{"formula": "Y2Cu2O2SeS", "sg": "Imma, #74", "xc": "MACE-MPA-0+D3(BJ) (machine-learned potential)", "heat of formation [eV/atom]": -2.09}